Calculated properties

DFT (PBEsol) gives a neutral Pt vacancy in NbPtPd4 (Cmmm) (36-atom cell) a DOS near E_F (about ±0.4 eV) of 0.679 states/eV per atom.
hybrid DFT (HSE06) gives I at the Br position in BrCl6Cs2Cu (I4/mmm, No. 139) (1 in 4) (remark: doubtful: it includes the strain energy of another functional's geometry) a substitution energy of -0.3 eV.